formula & symmetry & case & functional & remark & isotropic component of the nickel-61 hyperfine tensor [MHz] \\
\hline
m-HfO2 & - & Ni_Hf defect, charge -2, spin 1, about C1 symmetry, nucleus: Ni with 4 O at 1.97 to 2.20 Å, part of the defect and with the most spin & HSE06 & transition-metal guests' couplings missed their lab check; much of the isotropic part may be the PAW potential's error; the orbital term is left out, and may be large & 72.6 \\
beta-Ga2O3 & C2/m & Ni on Ga's site, charge -1, spin 1, on the Ga site with 6 O at a mean 2.00 Å, about Cs symmetry, nucleus: Ni with 6 O at 2.01 to 2.14 Å, part of the defect and with the most spin & r2SCAN on HSE06 geometries & transition-metal guests' couplings missed their lab check; much of the isotropic part may be the PAW potential's error; the orbital term is left out, and may be large & 63.9 \\